Calculated properties

r2SCAN+rVV10 gives Ca and Ti co-doped wurtzite GaN (12.5% and 12.5% of cation sites, respectively) (fully relaxed, one Ga36Ca6Ti6N48 SQS, uniform switching through the layered hexagonal (P6_3/mmc) structure) a volume per cation site (at the transition state) of 23.33 Å³, a c/a ratio (at the transition state) of 1.355 and a computed band gap (at the transition state) of 1.68 eV.

LAK on r2SCAN geometries gives an O atom (bonded to 2 In and 1 Ga; 3.51 Å from the defect) at interstitial H (charge +1; as a hydroxyl; nearest metals In at 2.7 Å, In at 2.7 Å, Ga at 2.8 Å, In at 2.8 Å and In at 2.9 Å) in a-In-Ga-O (cation ratio In:Ga = 1:1) (remark: such values missed their lab check; a learned potential made the glass; includes a lasting rearrangement of the glass) a quadrupole coupling C_Q of ¹⁷O of 4.99 MHz.

PBEsol on HSE06 geometries gives the point defect Co_Ga in InGaZnO4 (IGZO) in P2/m, No. 10 (Ga and Zn ordered in rows, charge 0, spin 2, about Cs symmetry, nucleus: Co with 5 O at 1.87 to 2.16 Å, part of the defect and with the most spin) a net spin on the atom (in its Voronoi cell) of 2.885 electrons.

r2SCAN meta-GGA gives the F_O–v_La center in hexagonal lanthanum oxide (charge state -2, at the O site coordinated by 4 La at 2.37–2.45 Å) (remark: such values missed their lab check) an initial-state O 1s binding-energy shift from the perfect crystal (one atom 2.9 Å from the defect's centre) of -0.46 eV, an initial-state O 1s binding-energy shift from the perfect crystal (one atom 3.0 Å from the defect's centre) of -0.46 eV, an initial-state O 1s binding-energy shift from the perfect crystal (mean over 2 atoms 3.1 Å from the defect's centre) of -0.56 eV, an initial-state O 1s binding-energy shift from the perfect crystal (one atom 3.2 Å from the defect's centre) of -0.48 eV, an initial-state O 1s binding-energy shift from the perfect crystal (mean over 2 atoms 3.6 Å from the defect's centre) of -0.15 eV and an initial-state O 1s binding-energy shift from the perfect crystal (one atom 3.8 Å from the defect's centre) of -0.11 eV.